Calculated properties

Compound; Symmetry; Method; Formation energy from the elements [eV per atom]
ordered InP0.6As0.4; Cm, monoclinic; PET-OMat-S (machine-learned potential); -0.2